crystal  symmetry  functional  remark  energy of mixing from Nb2WSe6 and Nb2WS6 in the C2/m structure [meV/atom]
Nb2WSe2S4  Cm  r2SCAN+D3(BJ)  doubtful: the cell and its end members may not have kept one structure  4.032
Nb$_2$WSeS$_5$  Cm  PET-MAD-S 1.6 (machine-learned potential)  doubtful: it includes the strain energy of another functional's geometry  2.065
Nb$_2$WSe$_4$S$_2$  Cm  PET-MAD-S 1.6 (machine-learned potential)  doubtful: it includes the strain energy of another functional's geometry  -2.148